Simulation summary

amorphous hydrogenated silicon-rich nitride (SiN:H) with 13 atomic percent hydrogen (simulation cell Si$_{52}$N$_{56}$H$_{16}$), reaction Si-H + H2 → Si-H + H2 of one molecule with one Si-H bond, at one 1.5 Å bond picked for a low transition state, with the attacked Si bonded to 1 H, 1 N and 2 Si, and the leaving H to 1 Si by r2SCAN+rVV10 (remark: not checked against measurements; the glass is a bond-switching model) -> energy of the molecular precursor state relative to the gas-phase molecule plus the empty glass 1.39 eV
amorphous hydrogenated silicon with 10 at.% hydrogen content (simulated as H$_{12}$Si$_{108}$), reaction Si-Si + CH3OH → Si-OCH3 + H-Si of one molecule with one Si-Si bond, representative 2.29 Å Si–Si bond, attacked Si with 2 H + 2 Si neighbours, leaving Si with 4 Si at 101°, 103°, 132° to the bond by r2SCAN on r2SCAN+rVV10 geometries (remark: not checked against measurements; a learned potential made the glass; some cells of the glass have a lower form) -> energy of the molecular precursor state relative to the gas-phase molecule plus the empty glass 1.33 eV
glassy HfO$_2$, reaction Hf-O + H2S → Hf-SH + H-O of one molecule with one Hf-O bond, single reaction site chosen for low E$_{TS}$ and low E$_{product}$, 2.08 Å bond, first shell of attacked Hf: 6 O, of leaving O: 3 Hf, θ at O = 106° and 147° relative to the bond by rev-vdW-DF2 on r2SCAN+rVV10 geometries (remark: not checked against measurements; a learned potential made the glass; other bonds change too; the search is unsure in glasses with a metal) -> energy of the molecular precursor state relative to the gas-phase molecule plus the empty glass 0.47 eV
hydrogenated amorphous carbon (a-C:H, 36 at.% H, C$_{96}$H$_{54}$ cell), reaction C=C + HCl → C(Cl)-CH of one molecule with one C=C bond, at one 1.37 Å bond picked for a low product, with the attacked C bonded to 1 H and 2 C, and the double bond's other C to 3 C at angles of 108° and 127° to the bond by r2SCAN on r2SCAN+rVV10 geometries (remark: not checked against measurements; the glass is a bond-switching model; other bonds change too; the molecule is no longer intact at the start) -> energy of the molecular precursor state relative to the gas-phase molecule plus the empty glass -0.88 eV
amorphous Nb2O5, reaction Nb-O + H2 → Nb-H + H-O of one molecule with one Nb-O bond, at one 2 Å bond picked as typical, with the attacked Nb bonded to 6 O, and the leaving O to 2 Nb at an angle of 163° to the bond by r2SCAN+rVV10 (remark: not checked against measurements; a learned potential made the glass; the search is unsure in glasses with a metal) -> energy of the molecular precursor state relative to the gas-phase molecule plus the empty glass 0.44 eV
glassy GeSe, reaction Ge-Ge + H2S → Ge-SH + H-Ge of one molecule with one Ge-Ge bond, attack at Ge bearing 2 Se and 1 Ge, leaving Ge bearing 2 Se and 2 Ge at 103°, 110° and 127° to the reacting bond, one 2.6 Å bond chosen for low transition-state energy by r2SCAN on r2SCAN+rVV10 geometries (remark: not checked against measurements; a learned potential made the glass; includes a lasting rearrangement of the glass) -> energy of the molecular precursor state relative to the gas-phase molecule plus the empty glass 0.73 eV
glassy ZnSnO$_3$, reaction Sn-O + H2 → Sn-H + H-O of one molecule with one Sn-O bond, attack at Sn with 5 O nearest neighbors, breaking a typical 2 Å bond to O, which has 2 Sn and 1 Zn neighbors and bond angles of 126° and 132° with that bond by PBE0-D3(BJ) on r2SCAN+rVV10 geometries (remark: not checked against measurements; a learned potential made the glass; the search is unsure in glasses with a metal) -> energy of the molecular precursor state relative to the gas-phase molecule plus the empty glass 0.31 eV
phosphosilicate glass with one P to eight Si (modelled as Si32P4O74), reaction P-O + H2S → P-SH + H-O of one molecule with one P-O bond, at one 1.55 Å bond picked as typical, with the attacked P bonded to 4 O, and the leaving O to 1 P and 1 Si at an angle of 152° to the bond by rev-vdW-DF2 on r2SCAN+rVV10 geometries (remark: not checked against measurements; the glass is a bond-switching model) -> energy of the molecular precursor state relative to the gas-phase molecule plus the empty glass 0.12 eV
glassy GeS$_2$, reaction S-S + H2O → S-OH + H-S of one molecule with one S-S bond, one bond chosen as typical (2.02 Å), attacked S coordinated by 1 S and 1 Ge, leaving S by 1 S and 1 Ge, angle to the bond 105° by r2SCAN on r2SCAN+rVV10 geometries (remark: not checked against measurements; a learned potential made the glass) -> energy of the molecular precursor state relative to the gas-phase molecule plus the empty glass -0.18 eV
glassy Al$_3$O$_3$N, reaction Al-O + NH3 → Al-NH2 + H-O of one molecule with one Al-O bond, attack at Al bearing 3 O and 1 N, one 1.77 Å bond chosen as representative, leaving O attached to 3 Al with its other bonds 112° and 114° from it by r2SCAN on r2SCAN+rVV10 geometries (remark: not checked against measurements; a learned potential made the glass; other bonds change too; the search is unsure in glasses with a metal) -> energy of the molecular precursor state relative to the gas-phase molecule plus the empty glass 1.04 eV
amorphous SiBCN (hydrogen content 8 at.%, cell composition Si$_{28}$B$_{24}$N$_{54}$C$_8$H$_{10}$), reaction B-C + HBr → B-Br + H-C of one molecule with one B-C bond, for a single B–C bond of 1.57 Å chosen as representative, the attacked B having 2 N and 1 C nearest neighbours and the leaving C having 2 B and 2 Si, at 108°, 113° and 114° to the bond by r2SCAN on r2SCAN+rVV10 geometries (remark: not checked against measurements; the glass is a bond-switching model; this glass's gap and easiest reactions may be those of defects) -> energy of the molecular precursor state relative to the gas-phase molecule plus the empty glass 2.62 eV